First-principles data

crystal & space group & method & calculated bandgap energy [eV] & lab value \\
\hline
Ba₃CaH₇ & Cmcm & DFT-HSE06 & 0.00 & - \\
RbZnScTe3 & Cmcm & r2SCAN+rVV10 & 1.23 & - \\
Ba₂YF₇ & C2/c & DFT-HSE06 & 9.21 & - \\
Rb₂Li₂HfSe₄ & C2/m & DFT-HSE06 & 1.87 & - \\
pyrite-type NiS₂ & - & DFT-HSE06 & 2.25 & band gap 0.3 eV (pyrite) \\
RbTcF₅ & C2/c & DFT-r2SCAN & 1.84 & - \\
ZrNiCu₄ & F4̄3m & DFT-r2SCAN & 0.00 & - \\
C₁₇H₁₀BrNO₃ & P1̄ & r2SCAN+rVV10 & 2.36 & - \\